{"compound": "amorphous 1:1:4 indium-gallium-zinc oxide", "system": "O atom (neighbours Ga at 1.82 Å (which has 4 O), Zn at 1.92 Å (4 O), In at 2.15 Å (4 O); 2.68 Å from the defect) at an O vacancy (charge +2; the missing O was bonded to 2 Ga and 1 Zn; nearest metals Zn at 2.6 Å, Ga at 3.0 Å, Zn at 3.1 Å, Ga at 3.1 Å and In at 3.1 Å)", "method": "r²SCAN ΔSCF", "remark": "not checked against measurements; a learned potential made the glass; includes a lasting rearrangement of the glass; without the cell's charged background, about 0.2 eV higher per unit of positive charge", "XPS chemical shift ΔEb of the O 1s level relative to its mean in the defect-free film [eV]": 0.21}
{"compound": "a-WO3 with 4.1 OH/nm² (W native oxide model)", "system": "reaction O-[C4H13NSi]* + MoO2Cl2 → O-MoOCl2(O[C4H13NSi])* at a full inhibitor layer of bis(dimethylamino)dimethylsilane (bound by SiMe2(NMe2)2 + 2 H* → SiC4H13N* + C2H7N; 2.0 per nm²), less one molecule per cell,, 1.46 nm² cell", "method": "r²SCAN+rVV10", "remark": "one patch of a glass that a learned potential made", "Bader charge of the reacting Si atom at the transition state [e]": 3.05, "Bader charge of the reacting Mo atom at the transition state [e]": 2.64}
{"compound": "GaP", "space_group": "F-43m", "system": "substitutional In on the Ga site at the (111) intrinsic stacking fault, charge 0", "method": "HSE06 on r²SCAN geometries (VASP)", "remark": "not checked against measurements", "E_seg at the site nearest the fault plane, negative for binding [eV]": -0.039}
{"compound": "cyclo[CH2CH2CH2CH2CH2CH2](ads) on Mo5Si3(110), Si-terminated", "method": "detailed balance with unit sticking on r²SCAN+rVV10//rev-vdW-DF2", "remark": "the same calculation in rev-vdW-DF2 missed its lab check on binding energies", "common logarithm of the desorption rate coefficient k_des in s⁻¹ at 200 °C": 10.2, "common logarithm of the desorption rate coefficient k_des in s⁻¹ at 300 °C": 11.0, "common logarithm of the desorption rate coefficient k_des in s⁻¹ at 400 °C": 11.5}
{"compound": "Ir(CH2CHCH2)2(CH2CHCH)* dissociation into Ir(CH2CHCH2)2* and CH2CHCH* on Ir(111)", "method": "r²SCAN+rVV10//rev-vdW-DF2", "remark": "the same calculation in rev-vdW-DF2 missed its lab check", "forward activation barrier from the adsorbed reactant [eV]": 0.52}
{"compound": "zinc-blende GeSi", "system": "Re at the Ge position (ReGe)", "method": "DD-RSH-CAM", "most positive stable charge state [e]": 0.00, "lower end of the stable charge-state range [e]": -1}
{"compound": "beta-Si3N4 (0001) with 6.0 OH and 6.0 NH groups per nm²", "system": "reaction O-H* + HfCl4 → O-HfCl3* + HCl at a full inhibitor layer of (dimethylamino)trimethylsilane (bound by SiMe3(NMe2) + H* → SiC3H9* + C2H7N; 2.0 per nm²), 1.50 nm² cell", "method": "r²SCAN+rVV10", "remark": "not checked against measurements; from a constrained structure, not a true saddle; the slab has a lower form", "energy of the transition state with respect to the separated reactants [eV]": 0.81, "surface reaction barrier starting from the adsorbed state [eV]": 1.16, "change in transition-state energy on inhibition, inhibited minus uninhibited, most favourable site on each surface [eV]": 0.71}
{"compound": "acac(ads) + CH3CH2OH(ads) → Hacac(ads) + CH3CH2O(ads) on Mo(110)", "system": "Hacac: acetylacetone (enol), acac: acetylacetonate", "method": "harmonic transition-state theory on r²SCAN+rVV10//rev-vdW-DF2", "remark": "the same calculation in rev-vdW-DF2 missed its lab check on barriers; a lower minimum lies just before the saddle", "log10 of the forward reaction rate per site in s⁻¹ at unit coverages and 200 °C": 10.9, "log10 of the forward reaction rate per site in s⁻¹ at unit coverages and 300 °C": 11.1, "log10 of the forward reaction rate per site in s⁻¹ at unit coverages and 400 °C": 11.2}
{"compound": "gas-phase reaction Ir(allyl) → Ir + allyl", "method": "B2GP-PLYP-D3(BJ)//ωB97X-D3(BJ)", "remark": "not checked against measurements; includes a large, rough spin-orbit shift", "energy required to break the bond at T = 0 K [eV]": 3.36}
{"compound": "Ru(0001) (clean surface)", "system": "HfCl4 adsorbed on a full inhibitor layer of 1,3-dimethylimidazol-2-ylidene (bound by IMe → C5H7N2* + ½ H2; 3.8 per nm²), less one molecule per cell,, 1.57 nm² cell", "method": "r²SCAN+rVV10", "closest approach of the molecule's Cl to any surface Ru atom [angstrom]": 2.44, "closest approach of the molecule's Hf to any inhibitor C atom [angstrom]": 2.31, "closest approach of the molecule's Hf to any surface Ru atom [angstrom]": 2.55, "precursor Hf height above the top non-hydrogen atom of the undisturbed layer [angstrom]": -2.1, "total Bader charge of the adsorbed molecule [e]": -0.46}
{"compound": "gaseous YCl3", "system": "name: yttrium trichloride", "method": "r²SCAN-D4//ωB97X-D3(BJ)", "remark": "not checked against measurements", "vertical ionization energy [eV]": 10.68, "first adiabatic ionization energy [eV]": 10.32, "vertical electron affinity (VEA) [eV]": 1.50, "adiabatic electron affinity [eV]": 1.59, "VDE (anion) [eV]": 1.72}
{"compound": "aqueous equilibrium [PbF3]⁻ + F⁻ ⇌ [PbF4]²⁻", "method": "ωB97M-V/C-PCM//B3LYP-D4 with no outer waters", "remark": "the same calculation in ωB97M-V/SMD missed its lab check", "lg K for complex formation at 25 °C": 2.5}
{"compound": "SiFN(CH3)2(ads) → SiN(CH3)2(ads) + F(ads) on Si-terminated CoSi2(111)", "method": "RPBE//rev-vdW-DF2", "remark": "not checked against measurements", "reaction energy with each species adsorbed separately [eV]": 0.01}
{"compound": "α-cristobalite SiO2(101) with 4.9 Q³ silanols per nm²", "system": "reaction O-H* + MoOCl4 → O-MoOCl3* + HCl, 1.63 nm² cell, gas at 10 Pa", "method": "transition-state theory on ωB97M-V//r²SCAN+rVV10", "remark": "r2SCAN+rVV10 missed its lab check on sticking probabilities; a lower path may exist", "Arrhenius activation energy at 250 °C, relative to the adsorbed state [eV]": 0.78, "log k (base 10, k in s⁻¹) for the surface reaction from the adsorbed state at 250 °C": 5.4, "log10 of the reverse rate constant in s⁻¹ at 250 °C": 6.8, "log10 of the reaction probability per surface collision at 250 °C": -3.7}
{"compound": "InGaZnO4", "space_group": "P2/m", "system": "defect pair of W at the In position and an In vacancy defect (WIn–VIn), Ga and Zn ordered in rows, charge +1, spin 1/2, on the In site with 6 O at a mean 2.19 Å and the In site with 6 O at a mean 2.19 Å, about C1 symmetry, nucleus: O with 1 Zn at 2.02 Å and 2 In at 2.22 to 2.23 Å, with the most spin", "method": "r²SCAN on HSE06 geometries", "remark": "in a test radical the isotropic part was over 25% off the all-electron value", "Fermi contact hyperfine coupling a_iso of ¹⁷O [MHz]": -95.8, "anisotropic ¹⁷O hyperfine coupling constant b (A∥ = a + 2b) [MHz]": -118}
{"compound": "TiSi2", "space_group": "Fddd", "system": "Mo diffusion via vacancies, on Ti's site, paired with a vacancy of Ti, axes a < b < c", "method": "optB86b-vdW on r²SCAN geometries", "remark": "the same calculation in r2SCAN missed its lab check", "activation energy of diffusion at a fixed vacancy concentration [eV]": 4.86}